DFT results

1. Ag2GeTe3 [Cmc21]: r2SCAN+rVV10 electric field gradient (EFG) V_zz at silver nuclei 3.23 ×10²¹ V/m², Ag-site field-gradient asymmetry parameter 0.50, electric field gradient (EFG) V_zz at germanium nuclei -6.22 ×10²¹ V/m², Ge-site field-gradient asymmetry parameter 0.91, absolute value of the nuclear quadrupole coupling constant of germanium 29.5 MHz, frequency of the uppermost Ge NQR line 4.57 MHz
2. Sr3Mo2N6 [Imm2]: r2SCAN shifted to the HSE06 gap index of refraction along a at a wavelength of 589 nm 3.08, refractive index along the b axis at 589 nm 2.75, refractive index at 589 nm for light polarized along c 2.74
3. Mn3O2(BO3) [Pbam]: r2SCAN+U splitting between the top valence band and the next same-spin band 0.00 eV
4. Ra3Ga2Ge4O14 [P321]: r2SCAN electric field gradient (EFG) V_zz at radium nuclei -39.4 ×10²¹ V/m², Ra-site field-gradient asymmetry parameter 0.93, electric field gradient (EFG) V_zz at gallium nuclei -7.06 ×10²¹ V/m², Ga-site field-gradient asymmetry parameter 0.00, absolute value of the nuclear quadrupole coupling constant of gallium 29.2 MHz, frequency of the uppermost Ga NQR line 14.6 MHz
5. NiRu2 [Cmcm]: r2SCAN imaginary part of the dielectric constant due to interband transitions at 3 eV 28, imaginary part of the dielectric constant due to interband transitions at 5 eV 7.6
6. KCaScCl6 [P-31c]: r2SCAN+rVV10 shortest Sc–Cl bond length 2.50 Å, shortest Ca–Cl bond length 2.72 Å, shortest K–Cl bond length 3.09 Å
7. FeSb2Se4 [C2/m]: r2SCAN+rVV10 per-atom electron population of the occupied Fe(3d) states 6.4, band center ε_3d − E_VBM of occupied Fe states -3.06 eV, per-atom electron population of the occupied Sb(5s) states 1.9, band center ε_5s − E_VBM of occupied Sb states -9.03 eV, per-atom electron population of the occupied Sb(5p) states 2.5, per-atom electron population of the occupied Se(4p) states 4.6
8. Ni5Al2Si [Pbam]: r2SCAN PDOS(E_F) of nickel 3d orbitals per eV per atom of Ni 0.68, PDOS(E_F) of aluminum 3p orbitals per eV per atom of Al 0.37, PDOS(E_F) of silicon 3p orbitals per eV per atom of Si 0.23
9. Cs2AgVS4 [Fddd]: r2SCAN+rVV10 bulk/shear modulus ratio 2.87, longitudinal sound velocity 2.79 km/s, shear sound velocity 1.36 km/s, Debye-averaged speed of sound 1.53 km/s, characteristic Debye temperature Θ 146 K, glass limit of κ_lat 0.32 W m-1 K-1
10. SrTiSi3O9 [P-6c2]: r2SCAN r2SCAN gap without SOC 3.67 eV
11. Ti4Ta2Si3C3 [C2/c]: r2SCAN formation energy -0.80 eV per atom
12. In5Sn6 [C2/m]: r2SCAN volume 27.9 Å3/atom